Simulation summary

In₃PTe₂ (space group I4/mmm) / r²SCAN (remark: doubtful: it relaxed to a cell whose proportions differ from the given one's by over 8%) / density of states within about 0.2 eV of the Fermi level 0.249 states/eV per atom
RuGe₂ (space group C2/m), uniaxially strained by -0.5% along [100] / r²SCAN / lowest optical phonon at the zone centre (negative if imaginary) 123.5 cm⁻¹